First-principles data

We ran G0W0 with spin-orbit coupling on NaLu2TaO6 in R3 and found that its theoretical band gap is 6.05 eV.

We ran HSE06 on Na2FeO3H in No. 9 and found that its theoretical band gap is 4.36 eV.

When IrRhBa2N2 in No. 139 is calculated with HSE06, the theoretical band gap is 0.06 eV.

When La2BiSb in R-3m is calculated with HSE06, the theoretical band gap is 0.00 eV.

When CaO is calculated with HSE06, the theoretical band gap is 5.31 eV. As measured, it has a band gap of 7.03 eV.

When TiCs2Te3 in No. 12 is calculated with PBE, the theoretical band gap is 0.69 eV.

When BaZn2P2O8 in No. 150 is calculated with r2SCAN, the theoretical band gap is 4.80 eV.

We ran PBE on IrF3 in No. 167 and found that its theoretical band gap is 1.02 eV.

We ran DD-r2SCANH with spin-orbit coupling on LiCu2VO4 in Pc and found that its theoretical band gap is 2.31 eV.

We ran HSE06 on HfNaON in No. 156 and found that its theoretical band gap is 4.72 eV.

When Ba2PI2 in C2/m is calculated with HSE06, the theoretical band gap is 1.53 eV.

We ran HSE06 on ordered CrAs0.5P1.5 in No. 6 and found that its theoretical band gap is 0.24 eV.

We ran HSE06 on Y2BaS4 in No. 63 and found that its theoretical band gap is 2.20 eV.

When AgBa2Sb in No. 225 is calculated with HSEsol, the theoretical band gap is 0.44 eV.

When Ca2As in I4/mmm is calculated with HSE06, the theoretical band gap is 0.45 eV.

When ZnSO4 in No. 218 is calculated with DD-r2SCANH with spin-orbit coupling, the theoretical band gap is 10.26 eV.